DFT results

compound, space group, case, functional, surface energy [J/m2]
Mg1 Si2 Yb2(110), "P4/mbm, No. 127", -, r²SCAN+rVV10, 1.38
Ge2 La2 Os1(010), "Cmcm, No. 63", -, r²SCAN+rVV10, 0.67
Cu1 Te4 Zn3(10-10), "P6_3mc, No. 186", -, DFT-PBE, 0.24
Heusler Au2ZrIn(111), "Fm-3m, No. 225", -, DFT-r2SCAN, 0.99
potassium bifluoride(010), "Pnnm, No. 58", -, r²SCAN+rVV10, 0.21
ScPSe, P4/nmm, (001) surface, r²SCAN+rVV10, 0.33
Al3 Co1 O6(10-14), "R-3, No. 148", spin-restricted, DFT-r2SCAN, 1.90
Si1 Ti1 Y1(001), "P4/nmm, No. 129", -, DFT-PBE, 0.78
Nb2 Tc1 W1(110), "Fm-3m, No. 225", -, r²SCAN+rVV10, 3.29
Hf10 N12 Sc1(10-12), "P-31m, No. 162", -, DFT-r2SCAN, 2.10
CaPb(OH)4, P2/m, (100) surface, r²SCAN+rVV10, 0.24
Pr2FeCoSi6, Cm, "(112) surface, no spin", DFT-r2SCAN, 1.37